DFT results

When the Ca-Y-Ag compound CaYAg [I4mm] is calculated with r²SCAN, the ρ is 4.49 g/cm³. We ran r²SCAN on ordered Hf0.5Zr0.5O2 [P4/nbm] and found that its ρ is 8.35 g/cm³. When Bi3O2S3 [I4/mmm] is calculated with r2SCAN+rVV10, the ρ is 7.63 g/cm³. We ran r2SCAN+U+rVV10 on (NH4)3Fe(PO3F)2F2 [P21/m] and found that its ρ is 2.35 g/cm³. When Cu3Co3Te2O16 [P1] is calculated with r2SCAN+U, the ρ is 5.77 g/cm³ and the ΔE_f with SOC is -0.856 eV per atom. We ran r²SCAN on Fe6GeB2 [Immm] and found that its ρ is 7.63 g/cm³. When SrFe4As12 [Im-3] is calculated with r²SCAN, the ρ is 6.92 g/cm³. We ran r²SCAN on Tb5Si3C [P63/mcm] and found that its ρ is 7.32 g/cm³. When the Ce-Zn-In compound CeZnIn [P63/mmc] is calculated with r²SCAN, the ρ is 7.13 g/cm³. When the barium iridium oxide Ba3IrO5 [Immm] is calculated with r²SCAN, the ρ is 7.57 g/cm³. When the calcium nickel copper antimonide Ca3Ni2Cu2Sb4 [P-3m1] is calculated with r²SCAN, the ρ is 5.64 g/cm³. We ran r2SCAN+rVV10 on bismuth telluride (Bi2Te3) [Fmm2] (remark: elastically unstable) and found that its ρ is 7.41 g/cm³. Experiment gives Bi2Te3 (rhombohedral, R-3m) a density of 7.7 g/cm³ (293 K). When NiPd4Zn3 [P4/mmm] is calculated with r²SCAN (remark: elastically unstable), the ρ is 10.4 g/cm³. We ran r²SCAN on CuPdO3 [Cmmm] (remark: elastically unstable) and found that its ρ is 6.84 g/cm³. When rock-salt silver fluoride [Fm-3m] is calculated with r²SCAN (remark: elastically unstable), the ρ is 7.07 g/cm³. When AgF (Fm-3m) is measured, the density is 7.076 g/cm³ (293 K). When MgTi5O10 [P21/m] is calculated with r2SCAN+U, the ρ is 3.80 g/cm³.